compound  case  functional  remark  result
chromium–strontium neutral-atom pair in isolation  lowest electronic state found, spin-unrestricted  scalar-relativistic r²SCAN  spin-contaminated, so the true ground state's may differ  net number of unpaired spins at a separation of 1.2 Å 0.00; net number of unpaired spins at a separation of 1.3 Å 0.00; net number of unpaired spins at a separation of 1.4 Å 0.00; net number of unpaired spins at a separation of 1.5 Å 0.00; net number of unpaired spins at a separation of 1.6 Å 0.00; net number of unpaired spins at a separation of 2 Å 4
an isolated pair of neutral Si and Cr atoms  lowest electronic state found, spin-unrestricted  scalar-relativistic r²SCAN  -  net number of unpaired spins at a separation of 0.45 Å 0.00; net number of unpaired spins at a separation of 0.5 Å 0.00; net number of unpaired spins at a separation of 0.6 Å 0.00; net number of unpaired spins at a separation of 0.9 Å 2; net number of unpaired spins at a separation of 1 Å 2; net number of unpaired spins at a separation of 1.1 Å 4
an isolated pair of neutral Tc and Pt atoms  lowest electronic state found, spin-unrestricted  scalar-relativistic r²SCAN  -  net number of unpaired spins at a separation of 0.9 Å 5; net number of unpaired spins at a separation of 1 Å 3; net number of unpaired spins at a separation of 1.1 Å 3; net number of unpaired spins at a separation of 1.2 Å 1; net number of unpaired spins at a separation of 1.3 Å 1; net number of unpaired spins at a separation of 1.4 Å 1
zirconium–rhenium neutral-atom pair in isolation  lowest electronic state found, spin-unrestricted  scalar-relativistic r²SCAN  -  net number of unpaired spins at a separation of 1.4 Å 1; net number of unpaired spins at a separation of 1.5 Å 1; net number of unpaired spins at a separation of 1.6 Å 1; net number of unpaired spins at a separation of 1.8 Å 1; net number of unpaired spins at a separation of 2 Å 1
an isolated pair of neutral B and Cu atoms  lowest electronic state found, spin-unrestricted  scalar-relativistic Hartree-Fock  unlike r2SCAN's  net number of unpaired spins at a separation of 1.5 Å 2; net number of unpaired spins at a separation of 1.6 Å 2
bromine–antimony neutral-atom pair in isolation  lowest electronic state found, spin-unrestricted  scalar-relativistic r²SCAN  -  net number of unpaired spins at a separation of 1.3 Å 2; net number of unpaired spins at a separation of 1.4 Å 2; net number of unpaired spins at a separation of 1.5 Å 2; net number of unpaired spins at a separation of 1.6 Å 2; net number of unpaired spins at a separation of 1.8 Å 2; net number of unpaired spins at a separation of 2 Å 2
an isolated pair of neutral Ar and Ca atoms  lowest electronic state found, spin-unrestricted  scalar-relativistic r²SCAN  spin-contaminated, so the true ground state's may differ  net number of unpaired spins at a separation of 0.2 Å 2; net number of unpaired spins at a separation of 0.5 Å 0.00; net number of unpaired spins at a separation of 0.7 Å 0.00; net number of unpaired spins at a separation of 1 Å 2
aluminum–gallium neutral-atom pair in isolation  lowest electronic state found, spin-unrestricted  scalar-relativistic r²SCAN  -  net number of unpaired spins at a separation of 1.8 Å 2; net number of unpaired spins at a separation of 2 Å 2; net number of unpaired spins at a separation of 2.2 Å 2
vanadium–iron neutral-atom pair in isolation  lowest electronic state found, spin-unrestricted  scalar-relativistic r²SCAN  -  net number of unpaired spins at a separation of 1.1 Å 1; net number of unpaired spins at a separation of 1.2 Å 1; net number of unpaired spins at a separation of 1.3 Å 1; net number of unpaired spins at a separation of 1.4 Å 1
beryllium–chromium neutral-atom pair in isolation  lowest electronic state found, spin-unrestricted  scalar-relativistic ωB97M-V  unlike r2SCAN's  net number of unpaired spins at a separation of 0.45 Å 2; net number of unpaired spins at a separation of 0.5 Å 2; net number of unpaired spins at a separation of 0.6 Å 2; net number of unpaired spins at a separation of 0.7 Å 2; net number of unpaired spins at a separation of 0.8 Å 2; net number of unpaired spins at a separation of 0.9 Å 2
system of two uncharged Kr atoms in free space  lowest electronic state found, spin-unrestricted  scalar-relativistic PBE0  unlike r2SCAN's  net number of unpaired spins at a separation of 1.2 Å 0.00
cesium–lutetium neutral-atom pair in isolation  lowest electronic state found, spin-unrestricted  scalar-relativistic CCSD(T)  unlike r2SCAN's  net number of unpaired spins at a separation of 1.4 Å 2; net number of unpaired spins at a separation of 1.5 Å 2; net number of unpaired spins at a separation of 1.6 Å 2
lithium–gold neutral-atom pair in isolation  lowest electronic state found, spin-unrestricted  scalar-relativistic MP2  unlike r2SCAN's  net number of unpaired spins at a separation of 0.3 Å 0.00
cadmium–xenon neutral-atom pair in isolation  lowest electronic state found, spin-unrestricted  scalar-relativistic ωB97M-V  unlike r2SCAN's  net number of unpaired spins at a separation of 0.6 Å 4
aluminum–mercury neutral-atom pair in isolation  lowest electronic state found, spin-unrestricted  scalar-relativistic LDA  unlike r2SCAN's  net number of unpaired spins at a separation of 1.2 Å 1
rubidium–lanthanum neutral-atom pair in isolation  lowest electronic state found, spin-unrestricted  scalar-relativistic CCSD(T)  unlike r2SCAN's  net number of unpaired spins at a separation of 1.2 Å 0.00; net number of unpaired spins at a separation of 1.3 Å 0.00; net number of unpaired spins at a separation of 1.5 Å 2; net number of unpaired spins at a separation of 1.6 Å 2